Relaxed structures from a DFT study of these cases, among others:
- the reaction Al(CH3)2* + F* + CH4(g) → Al(CH3)3* + HF(g) at a top Al atom (originally bonded to 6 F) on α-AlF3(01-12) at its sixfold site
- the reaction Al(CH3)3* → Al vacancy + Al(CH3)3(g) at a top Al atom (originally bonded to 6 F) on α-AlF3(01-12) at its sixfold site
- the reaction Al* + 3 F* → Al vacancy + AlF3(g) at a top Al atom (originally bonded to 6 F) on α-AlF3(01-12) at its sixfold site
- the reaction Al* + 3 F* + 3 CH4(g) → Al vacancy + Al(CH3)3(g) + 3 HF(g) at a top Al atom (originally bonded to 6 F) on α-AlF3(01-12) at its sixfold site
- the vacancy left by removing a top Al atom (originally bonded to 6 F) and 3 F on α-AlF3(01-12) at its sixfold site
- the etch reaction AlF3(s) + 3 CH4(g) → Al(CH3)3(g) + 3 HF(g) of bulk AlF3 (R-3c)
- gaseous Al(CH3)3
- the reaction Al(CH3)2* + F* + Al(CH3)3(g) → Al(CH3)3* + AlF(CH3)2(g) at a top Al atom (originally bonded to 6 F) on α-AlF3(01-12) at its sixfold site

They can include metastable forms and reference structures, such as a clean host or a free molecule. Learned potentials proposed many of the starting structures, and made any amorphous part.

A slab (Al48C3F141H9), relaxed in r2SCAN+rVV10 with the first 56 atoms held:
201
Lattice="13.872 0 0 0.5614 13.8607 0 0 0 30" pbc="T T F"
F 6.68 0.451 6
F 13.616 0.451 6.001
F 3.353 3.916 6
F 10.285 3.914 6.001
F 6.958 7.379 6.001
F 13.898 7.383 6
F 3.633 10.847 6
F 10.57 10.849 6
F 1.965 0.369 7.363
F 8.901 0.369 7.363
F 3.991 1.794 7.396
F 10.927 1.794 7.397
F 5.574 3.834 7.363
F 12.509 3.834 7.362
F 0.663 5.26 7.395
F 7.6 5.259 7.396
F 2.246 7.3 7.363
F 9.181 7.299 7.362
F 4.272 8.725 7.396
F 11.207 8.725 7.395
F 5.854 10.765 7.363
F 12.791 10.765 7.363
F 0.944 12.19 7.396
F 7.88 12.19 7.396
Al 0.153 0.141 7.579
Al 7.089 0.141 7.579
Al 3.762 3.606 7.579
Al 10.697 3.606 7.58
Al 0.434 7.072 7.579
Al 7.37 7.071 7.579
Al 4.042 10.536 7.579
Al 10.978 10.537 7.579
Al 3.605 0.18 7.966
Al 10.541 0.18 7.967
Al 0.277 3.646 7.966
Al 7.214 3.645 7.967
Al 3.886 7.111 7.966
Al 10.822 7.111 7.965
Al 0.559 10.576 7.966
Al 7.494 10.576 7.966
F 6.93 1.913 8.076
F 13.866 1.913 8.076
F 2.002 3.298 8.083
F 8.938 3.297 8.086
F 3.603 5.378 8.076
F 10.539 5.378 8.075
F 5.611 6.763 8.085
F 12.546 6.763 8.082
F 7.211 8.843 8.075
F 14.147 8.843 8.077
F 2.283 10.227 8.084
F 9.219 10.228 8.083
F 3.883 12.308 8.076
F 10.819 12.308 8.077
F 5.891 13.693 8.084
F 12.827 13.693 8.084
F 4.141 3.343 9.422
F 11.072 3.351 9.425
F 0.809 6.796 9.421
F 7.746 6.809 9.423
F 4.427 10.274 9.417
F 11.338 10.258 9.443
F 1.108 13.731 9.423
F 8.008 13.749 9.433
F 3.309 0.609 9.621
F 10.242 0.576 9.62
F 6.897 4.079 9.61
F 13.828 4.071 9.61
F 3.569 7.54 9.614
F 10.516 7.505 9.629
F 7.193 11.011 9.61
F 14.121 11.006 9.61
F 2.124 4.069 10.849
F 2.422 11.005 10.847
F 5.467 0.622 10.94
F 12.405 0.586 10.852
F 0.675 2.01 10.885
F 7.595 2.028 10.9
F 9.066 4.077 10.9
F 4.269 5.494 10.883
F 5.731 7.547 10.884
F 12.666 7.503 10.894
F 0.959 8.935 10.857
F 7.881 8.952 10.863
F 9.354 10.983 10.94
F 4.56 12.429 10.89
F 11.512 12.38 10.88
F 11.197 5.454 10.953
Al 0.265 0.269 11.138
Al 3.871 3.754 11.133
Al 0.551 7.203 11.134
Al 7.484 7.222 11.137
Al 4.162 10.683 11.13
Al 7.224 0.279 11.168
Al 10.813 3.708 11.155
Al 11.115 10.664 11.182
Al 0.415 3.741 11.334
Al 7.341 3.762 11.333
Al 0.713 10.667 11.332
Al 7.626 10.684 11.338
Al 10.697 0.244 11.383
Al 3.746 0.296 11.362
Al 4.018 7.223 11.35
Al 10.954 7.193 11.376
F 10.415 2.025 11.579
F 3.483 2.059 11.619
F 5.584 3.441 11.609
F 12.541 3.4 11.601
F 7.084 5.529 11.599
F 14.041 5.503 11.614
F 2.266 6.889 11.617
F 9.195 6.893 11.625
F 3.762 8.986 11.613
F 10.725 8.954 11.65
F 12.845 10.313 11.595
F 5.868 10.351 11.588
F 7.361 12.441 11.609
F 14.337 12.427 11.62
F 2.55 13.83 11.629
F 9.486 13.788 11.584
F 7.018 0.735 12.936
F 13.791 0.741 12.885
F 10.528 4.046 12.948
F 3.528 4.224 12.869
F 7.189 7.697 12.882
F 14.105 7.681 12.87
F 10.866 11.115 12.94
F 3.875 11.159 12.873
F 0.832 3.475 13.047
F 7.723 3.537 13.043
F 1.203 10.372 13.025
F 4.146 0.048 13.091
F 11.028 0.029 13.054
F 4.41 6.947 13.071
F 11.317 6.874 13.107
F 7.932 10.371 13.052
F 13.037 10.954 14.193
F 12.649 4.072 14.304
F 5.671 4.233 14.35
F 8.128 12.545 14.278
F 2.119 0.665 14.379
F 0.949 5.614 14.373
F 7.854 5.65 14.411
F 2.393 7.58 14.407
F 11.563 8.969 14.425
F 4.537 9.096 14.38
F 1.202 12.564 14.37
Al 0.392 0.44 14.51
F 4.251 2.193 14.464
Al 3.947 3.931 14.518
Al 0.653 7.349 14.511
Al 7.583 7.389 14.536
F 9.337 7.558 14.495
Al 4.257 10.832 14.525
F 5.997 11.05 14.538
Al 7.252 0.427 14.647
Al 10.923 3.863 14.624
Al 11.287 10.683 14.602
H 9.575 0.51 14.658
Al 7.412 3.918 14.843
Al 0.845 10.786 14.828
Al 3.855 0.427 14.921
Al 0.534 3.888 14.862
Al 4.155 7.36 14.904
F 9.551 10.385 14.918
Al 7.805 10.819 14.865
F 6.951 2.175 14.966
F 9.224 3.56 15.042
Al 11.113 7.285 14.95
F 0.277 2.098 15.092
F 2.33 3.602 15.118
F 12.922 6.969 15.116
F 5.952 7.051 15.102
F 0.531 8.988 15.123
F 2.633 10.502 15.105
F 4.091 12.484 15.116
H 11.364 12.779 15.123
F 5.628 0.075 15.174
F 10.805 5.489 15.225
F 3.814 5.569 15.152
F 7.441 9.021 15.164
F 11.28 2.251 15.269
F 12.744 0.177 15.37
C 9.017 0.607 15.601
C 11.448 12.092 15.978
H 8.975 1.577 16.076
Al 11.151 0.583 16.166
H 9.5 13.602 16.247
F 14.022 4.301 16.432
F 0.504 11.232 16.407
H 12.436 12.014 16.423
F 3.505 0.823 16.501
F 7.171 4.268 16.457
F 10.857 7.719 16.537
F 3.868 7.808 16.481
F 7.704 11.332 16.455
H 10.612 12.096 16.666
C 11.444 1.005 18.014
H 12.254 1.734 18.111
H 10.562 1.441 18.491
H 11.727 0.127 18.597
